Computed values

zirconium(II) chloride, freestanding sheet by GGA-PBE -> CBM depth below vacuum 3.04 eV
Mo3S4Se2, sheet by LDA (remark: doubtful) -> CBM depth below vacuum 4.43 eV
rutile HfO2 (P42/mnm), (100) surface, 7.3 Å film by HSE06@PBE -> CBM depth below vacuum 3.14 eV; vs experiment: HfO2 (phase not stated): electron affinity = 2.5 eV
HfZrTiS6 (R3), sheet, 2 layers by r2SCAN+D3(BJ) -> CBM depth below vacuum 5.53 eV